Computed values

r²SCAN shifted to the HSE06 gap run on Ca3BCNBr2 [Pnma] finished: E_onset (direct absorption, α = 1/μm) = 3.27 eV, calculated absorption onset relative to the band gap = 0.12 eV, E_onset (direct absorption, α = 10/μm) = 3.93 eV, absorption coefficient at 589 nm from direct transitions = 0.00 per μm, ideal PCE at 0.5 μm absorber thickness (direct transitions only) = 2.5 %
r²SCAN shifted to the HSE06 gap run on La2MgZrO6 [R-3] finished: E_onset (direct absorption, α = 1/μm) = 6.12 eV, calculated absorption onset relative to the band gap = 0.08 eV, E_onset (direct absorption, α = 10/μm) = 6.36 eV, absorption coefficient at 589 nm from direct transitions = 0.00 per μm, ideal PCE at 0.5 μm absorber thickness (direct transitions only) = 0.0 %